DFT results

* MgCo3MnO8 [C2], at 300 K: r²SCAN+U median vg (heat carriers, lowest-κ direction) 2.4 km/s, median lifetime of the phonons responsible for heat conduction along the hardest heat-flow direction 13 ps
* Ba3Tm4O9 [R32]: hybrid DFT (HSE06) optical dielectric constant 3.70, n 1.92, optical anisotropy Δn 0.028, optical reflectivity at photon energies below Eg 0.100, electronic dipole polarizability 29.5 Å³ per formula unit